Simulation summary

Calculations on the CdZn₃Se₃Te(11-20) surface (No. 156) (10.3 Å film) with hybrid DFT (HSE06) yield a γ_surf of 0.15 J m-2. With hybrid DFT (HSE06), we obtain for neutral Te on the Fe site in FePTe (No. 14) (36-atom cell) a calculated widest band gap in the vicinity of the Fermi level of 0.649 eV and a calculated energy gap between occupied and unoccupied states of 0.245 eV. With DFT (PBEsol), we obtain for a Te-for-Sb substitution (site 2 of 4) in In₃Ga₂PSb₄ (No. 160) (1 in 16) a substitutional energy of -0.03 eV. Calculations on La₂Cd₃Ga₂ (No. 12) with hybrid DFT (HSE06) yield a calculated VBM–CBM gap of 0.00 eV. Calculations on an In-for-Al substitution (site 5 of 7) in CuAl₃ (No. 164) (2.08% In) with hybrid DFT (HSE06) yield a DOS within ~0.4 eV of E_F of 0.312 states/eV per atom. With HSE12s, we obtain for Sc₃Pd₇ (No. 12) a calculated VBM–CBM gap of 0.00 eV. Calculations on a (11-20) film of potassium hexafluoroplatinate(V) (about 7 Å thick, with H for the outermost F) with DFT (r2SCAN) yield an electron work function of 7.41 eV. With SevenNet-l3i5 (machine-learned potential), we obtain for a neutral Hg monovacancy in CdHgZn₂S₄ (No. 111) (32-atom cell, from the pure elements) a formation enthalpy of 1.94 eV. Calculations on a sheet of As₂S₂Se (No. 14) (1 layer) with HISS yield a calculated VBM–CBM gap of 3.35 eV. Experimentally, bulk As2S2Se (amorphous) has an optical gap of 1.79 eV (298 K, photon energy where absorption coefficient is about 8 cm-1, optical transmission). Calculations on the FeGa₂Al₆(10-10) surface (No. 189) (12.1 Å film) with DFT (LDA) yield a DOS within ~0.2 eV of E_F of 0.412 states/eV per atom, an electron spin polarization in an energy window around E_F of 3.10 % and a largest local spin magnetic moment μ_spin of 0.480 μ_B. Calculations on a Se-for-C substitution in antifluorite magnesium methanide (1 in 16) with AM05 (remark: doubtful: the moment doesn't fit the electron count, so bands are partly filled on this k-mesh) yield a total spin magnetic moment of the cell of 0.815 μ_B and a largest local spin magnetic moment μ_spin of 0.023 μ_B. Calculations on the CaMg₂S₃(010) surface (No. 71) (5.4 Å film) with DFT (LDA) yield a VBM depth below vacuum of 5.56 eV. With DFT (r2SCAN), we obtain for a neutral O interstitial in SrPd2ZnGa (I-4m2) (25-atom cell) a largest atomic shift in the host crystal of 0.141 Å. Calculations on the (110) surface of Y5Cu4Ga (P4/mmm) (4.9 Å film) with hybrid DFT (HSE06) yield a calculated VBM–CBM gap of 0.00 eV. Calculations on a Sb-for-Ge substitution in GaGe₂Bi (No. 122) (1 in 16) with HISS yield a DOS within ~0.4 eV of E_F of 0.163 states/eV per atom. Calculations on the bismuth oxyselenide(100) surface (No. 15) (8.3 Å film) with r2SCAN+D4 yield a VBM depth below vacuum of 4.67 eV. In the lab, Bi2O2Se (I4/mmm) shows an ionisation energy of 5.1 eV (n-type, valence band level). With DFT (LDA), we obtain for an As-for-Te substitution (site 4 of 4) in Pb₇SSe₂Te₄ (No. 1) (1 in 8) a substitutional energy of 0.98 eV. With DFT (r2SCAN), we obtain for Au₃Ag₅In₄ (No. 156) a length of lattice vector a of 3.180 Å and a c-axis length of 26.86 Å. Calculations on the Ga₂GeBi(110) surface (No. 122) (8.5 Å film) with hybrid DFT (HSE06) yield a DOS within ~0.2 eV of E_F of 0.098 states/eV per atom. Calculations on HfZr3SeTe7 (Pm) with DFT (LDA) yield a DOS within ~0.4 eV of E_F of 0.305 states/eV per atom. Calculations on HfWN2 (P-6) with DFT (PBEsol) yield a DOS within ~0.4 eV of E_F of 0.163 states/eV per atom. Calculations on a S-for-I substitution (site 2 of 8) in 8H polytype of cadmium diiodide (No. 156) (1 in 24) with DD-RSH-CAM yield a calculated widest band gap in the vicinity of the Fermi level of 2.037 eV, a calculated energy gap between occupied and unoccupied states of 1.772 eV, a total spin magnetic moment of the cell of 1 μ_B and a largest local spin magnetic moment μ_spin of 0.666 μ_B. Experiment gives undoped CdI2 (phase not stated) a band gap of 3.1 eV (bulk). Calculations on Sc₃C₂Sb (No. 194) with r2SCAN-L yield a DOS within ~0.4 eV of E_F of 0.568 states/eV per atom. Calculations on an In-for-Cd substitution (next to 3 S and 1 Te) in Cd₂Zn₄S₃Te₃ (No. 156) (1 in 8) with DFT (LDA) (remark: doubtful: the moment doesn't fit the electron count, so bands are partly filled on this k-mesh) yield a total spin magnetic moment of the cell of 0.609 μ_B and a largest local spin magnetic moment μ_spin of 0.182 μ_B.